Ba2Sr7 (space group P-31m, trigonal), neutral barium antisite on the strontium site (BaSr) (next to 2 Ba and 10 Sr), cell size N_atoms = 27 by SG4 => theoretical E_gap (HOMO-LUMO) 0.000 eV
Li2SnGeS4 (space group Cm, monoclinic), antimony replacing germanium (SbGe), 1 out of 4 by CAM-B3LYP => theoretical E_gap (HOMO-LUMO) 3.476 eV, total magnetic moment per cell 1 μB, maximum atom-resolved spin moment 0.289 μB
CuAl2AsSe2 (space group I-4m2, tetragonal), bismuth replacing selenium (BiSe), 1 out of 10 by DD-r2SCANH => theoretical E_gap (HOMO-LUMO) 1.014 eV, total magnetic moment per cell 1 μB, maximum atom-resolved spin moment 0.218 μB
InAl5N4As2 (space group R3, rhombohedral), zinc replacing aluminum (ZnAl) (site 2 of 3), 1 out of 10 by PBEsol => theoretical E_gap (HOMO-LUMO) 0.000 eV
Al6NP4As (space group Pm), neutral P vacancy (site 1 of 4), 24-atom cell by HSE06 => theoretical E_gap (HOMO-LUMO) 0.000 eV
Cs2PdI2Br4 (space group I4/mmm, tetragonal), tellurium replacing bromine (TeBr), 1 out of 16 by PBEsol => theoretical E_gap (HOMO-LUMO) 0.000 eV
PbSnSTe (space group P1), Bi substituting for Te (next to 2 Pb and 4 Sn), 1 in 8 by AM05 => theoretical E_gap (HOMO-LUMO) 0.000 eV
Sn3GeSi10 (space group R3m, rhombohedral), neutral missing tin atom (VSn) (site 1 of 3), cell size N_atoms = 42 by r2SCAN+rVV10+SOC => theoretical E_gap (HOMO-LUMO) 0.000 eV
SrAgO2 (space group C2/m, monoclinic), platinum replacing silver (PtAg) (10-fold site), 1 out of 6 by DD-RSH-CAM => theoretical E_gap (HOMO-LUMO) 1.190 eV, total magnetic moment per cell 1 μB, maximum atom-resolved spin moment 0.574 μB
Zn8S3Se3Te2 (space group P3m1, trigonal), neutral selenium antisite on the tellurium site (SeTe) (site 1 of 2), cell size N_atoms = 48 by LDA => theoretical E_gap (HOMO-LUMO) 0.088 eV
Pb3SSe2 (space group C2/c), neutral Se-on-Pb antisite (site 2 of 2), 36-atom cell by PBEsol => theoretical E_gap (HOMO-LUMO) 0.190 eV
Al4N3P (space group Pm, monoclinic), antimony replacing phosphorus (SbP), 1 out of 4 by DD-r2SCANH => theoretical E_gap (HOMO-LUMO) 1.143 eV
Sc6WSb2 (space group P31m, trigonal), zirconium replacing scandium (ZrSc) (11-fold site), 1 out of 18 by HSE06 => theoretical E_gap (HOMO-LUMO) 0.000 eV
SrCuF4 (space group I4/mcm) by HSE06 => theoretical E_gap (HOMO-LUMO) 5.261 eV, maximum atom-resolved spin moment 0.824 μB
Y3ScO6 (space group R-3, rhombohedral), silver replacing yttrium (AgY), 1 out of 12 by CAM-B3LYP => theoretical E_gap (HOMO-LUMO) 5.146 eV
6H-SiC (space group P63mc, hexagonal), molybdenum replacing silicon (MoSi) (site 1 of 3), dopant: Mo, 16.7% by HSE06 => theoretical E_gap (HOMO-LUMO) 0.000 eV
Cu2ZnGeTe4 (space group I-4, tetragonal), calcium replacing zinc (CaZn), 1 out of 4 by PBEsol0 => theoretical E_gap (HOMO-LUMO) 1.395 eV
Cu2ZnGeS2Se2 (space group Fmm2, orthorhombic), gallium replacing germanium (GaGe), dopant: Ga, 12.5% by PBEsol => theoretical E_gap (HOMO-LUMO) 0.000 eV
Sn2PtS3Se3 (space group P3m1, trigonal), gallium replacing tin (GaSn) (site 1 of 2), dopant: Ga, 25% by HSE06+D3(BJ) => theoretical E_gap (HOMO-LUMO) 0.000 eV, total magnetic moment per cell 1 μB, maximum atom-resolved spin moment 0.567 μB
Ga5Al2P3Sb4 (space group Cm, monoclinic) by HSEsol => theoretical E_gap (HOMO-LUMO) 0.167 eV
YAuO (space group P4/nmm, tetragonal) by r2SCAN+SOC => theoretical E_gap (HOMO-LUMO) 0.000 eV
In4Al2NP5 (space group Pm, monoclinic), tin replacing phosphorus (SnP) (site 4 of 5), 1 out of 10 by r2SCAN (remark: doubtful: the moment doesn't fit the electron count, so bands are partly filled on this k-mesh) => theoretical E_gap (HOMO-LUMO) 0.000 eV
Sr3VN3 (space group Cmcm, orthorhombic), neutral missing nitrogen atom (Va_{N}) (site 1 of 2), cell size N_atoms = 28 by HISS => theoretical E_gap (HOMO-LUMO) 0.818 eV, total magnetic moment per cell 1 μB
rhombohedral InSe, magnesium replacing selenium (MgSe) (site 2 of 2), 1 out of 14 by rVV10 => theoretical E_gap (HOMO-LUMO) 0.000 eV
InGaBAs3 (space group Imm2, orthorhombic), phosphorus replacing arsenic (PAs) (next to 2 B), 1 out of 15 by PBEsol => theoretical E_gap (HOMO-LUMO) 0.065 eV, theoretical maximum bandgap in the neighbourhood of the Fermi energy 0.206 eV
stannite Cu2CdSiTe4 (space group I-42m), Ge substituting for Cd, 1 in 4 by PBEsol => theoretical E_gap (HOMO-LUMO) 0.000 eV
stannite Cu2HgSiTe4, lead replacing silicon (PbSi), 1 out of 4 by r2SCAN+rVV10 => theoretical E_gap (HOMO-LUMO) 0.000 eV
Sn3GeS3Se5 (space group Pm, monoclinic), gallium replacing tin (GaSn) (next to 2 S and 4 Se), 1 out of 6 by HSE06+D3(BJ) => theoretical E_gap (HOMO-LUMO) 0.000 eV
B₈N₃P₄As (space group Pmm2), Zn incorporated on the B sublattice (site 1 of 6), 6.25% Zn substitution by DD-r2SCANH (remark: doubtful: a missing or small moment may come from starting with too little spin, or none) => theoretical E_gap (HOMO-LUMO) 0.000 eV, total magnetic moment per cell 0.000 μB, maximum atom-resolved spin moment 0.000 μB
scheelite-type BaMoO4, lithium replacing molybdenum (LiMo), 1 out of 8 by RS-DDH => theoretical E_gap (HOMO-LUMO) 0.000 eV, total magnetic moment per cell 5 μB, maximum atom-resolved spin moment 1.068 μB
Ag2CdSnSe4 (space group Pm), Zn substituting for Cd, 1 in 4 by vdW-DF2 => theoretical E_gap (HOMO-LUMO) 0.026 eV
SnGeSi6 (space group Pmm2, orthorhombic), neutral missing silicon atom (VSi) (site 3 of 6), cell size N_atoms = 32 by MGGAC => theoretical E_gap (HOMO-LUMO) 0.000 eV